DFT results

crystal & symmetry & theory & magnetization M [μ_B/atom] \\
\hline
Hf2Cd & I4/mmm & DFT-r2SCAN & 0.00 \\